First-principles data

LAK on r2SCAN geometries gives a Ga atom (neighbours O at 1.81, 1.82, 1.86 and 1.89 Å; nearest metal Zn at 2.92 Å; 2.44 Å from the defect) at interstitial H (charge +1; as a hydroxyl; nearest metals Ga at 2.4 Å, In at 2.7 Å, Ga at 3.0 Å, Zn at 3.1 Å and Ga at 3.4 Å) in a-InGaZnO (In:Ga:Zn = 1:4:1) (remark: such values missed their lab check; a learned potential made the glass) a ⁷¹Ga NMR quadrupolar coupling parameter C_Q of 14.9 MHz and an EFG asymmetry parameter η of 0.84.
r²SCAN predicts that an In vacancy near the interface of HfO2 on In-terminated InAs(001) (3.5 Å into the InAs from interface 2, the lower cation-terminated (001) face of InAs against HfO2, at a site bonded to 4 As) (remark: one site in one model; one charge is only metastable; the defect moves or rebonds away from this site; not converged with the cell's size; the same calculation in HSE06 missed its lab check) has a +1/-1 trap level above the InAs valence band edge of 0.38 eV.
r²SCAN gives a C dangling bond (backed by three C, a C on a Si site of the top layer) with Sb in place of the C near the interface of SiO2 on the polar faces of 4H-SiC (model 4) (1.1 Å into the 4H-SiC from interface 1, the Si face, (0001), of 4H-SiC against SiO2) (remark: one site in one model; not checked against measurements) a passivation reaction energy (negative if exothermic) exchanging atoms with rhombohedral Sb and graphite (Fermi level at mid-gap of 4H-SiC) of -2.03 eV.
r²SCAN gives Al on Ge's site next to Si on Ge's site in α-quartz GeO2 (P3121) (charge -1, C1 symmetry, local vibrational mode: the 11th highest of 11, in a phonon gap) (remark: its lab check passed, but had no case like this; may lie within the host's longitudinal optical band) a harmonic vibrational frequency of 348 cm⁻¹ and a harmonic frequency with the defect's ²⁸Si replaced by ³⁰Si of 347 cm⁻¹.
r2SCAN+rVV10 gives the reaction O-H* + (O)2SiH(NMe2)* → (O)3SiH* + HNMe2 (later ligand exchange; following O-H* + SiH(NMe2)3 → O-SiH(NMe2)2* + HNMe2 and then O-H* + O-SiH(NMe2)2* → (O)2SiH(NMe2)* + HNMe2; the grafted Si is bonded to two O of the surface) on hydroxylated α-Al2O3(0001), with 15.3 bridging OH per nm² (1.37 nm² cell) (remark: this method missed its lab check on barriers; a higher saddle may lie on the way; the by-product is still bonded) a back-reaction barrier from the surface-bound products of 0.88 eV.
LAK on r2SCAN geometries predicts that an O atom (bonded to 3 Ga at 1.85 to 1.90 Å) (the 3rd highest in coupling of 3 such) in amorphous In-Ga oxide (In:Ga = 1:5) (defect-free, quenched sample 7) (remark: such values missed their lab check; a learned potential made the glass) has a ¹⁷O C_Q of 4.91 MHz.
r2SCAN-D4//ωB97X-D3(BJ) gives the gas-phase abstraction ScCp2Cl + SiH3 → ScCp2 + SiH3Cl (remark: the same calculation in ωB97M-V missed its lab check on transition metals' reaction enthalpies) an enthalpy change from reactants to products at 298 K of 44.7 kJ mol⁻¹.
r2SCAN on r2SCAN+rVV10 geometries gives a surface Hf atom (bonded to 6 O; 1.7 Å below the adsorbate-free surface's top heavy atom) beside reacted Hf(NMe2)4 (turned into C8H25HfN4 (with H from the slab, on N and O)) on monoclinic HfO2(001) after amination, with bridge-bonded NH2 at 3.8 nm⁻² and bridge-bonded OH at 3.8 nm⁻² (coverage 0.95 per nm²) (remark: the surface is metastable, as it has a lower form; other products may be lower) a ground-state Bader charge of Hf of 2.58 e and a final-state Bader charge of Hf, including the core-hole charge of 2.72 e.
PBE0-D3(BJ)//ωB97X-D3(BJ) gives the gas-phase dissociative ionization e⁻ + YCp2H → YCp2 + H⁺ + 2 e⁻ (remark: not checked against measurements) a minimum energy thermochemically required for the reaction at 0 K of 16.68 eV.
optB88-vdW//rev-vdW-DF2 predicts that the reaction Al(CH3CH(CH2)CH3)3* → Al(CH3CH(CH2)CH3)2* + CH3CH(CH2)CH3* on Al/Ni-terminated NiAl(110) precovered with 1.8 dmap per nm² (1.64 nm² cell, dmap: 1-dimethylamino-2-propoxide) (remark: the same calculation in rev-vdW-DF2 missed its lab check on clean surfaces' barriers; the layer rearranges into a higher form than its reference, and a lower one may exist; the search may have missed a lower arrangement of the layer) has a forward barrier Ea,fwd, referenced to the adsorbed reactant of 0.58 eV.
r²SCAN predicts that fluorite PtAl2(110) with a flat, clean surface (148 Å² surface cell) (remark: not checked against measurements) has a fraction of reflected electrons with conserved in-plane wavevector of 1 and a R_inter (fraction of electrons reflected into another band) of 0.18.
r²SCAN predicts that a Ga atom (neighbours O at 1.90, 1.90, 1.94 and 2.03 Å; H at 1.66 Å; nearest metal Ga at 2.82 Å; 1.66 Å from the defect) at an O vacancy holding one H (charge -1; as H on metal; the missing O was bonded to 2 Ga and 1 Zn; nearest metals Ga at 1.4 Å, Zn at 1.9 Å, Ga at 2.3 Å, Ga at 3.0 Å and Zn at 3.4 Å) in amorphous InGaZnO4 (remark: not checked against measurements; a learned potential made the glass; it may ionize in a larger cell; metals trap two of the electrons, and in HSE06 such forms are almost never as stable as charge +1; without the cell's charged background, about 0.2 eV higher per unit of positive charge; with the core hole its sign may differ) has a ΔEB(Ga 1s, initial state) with respect to the pristine-film Ga average of -0.01 eV and a Ga 1s BE shift (initial state only, same atom, defective minus pristine) of -0.16 eV.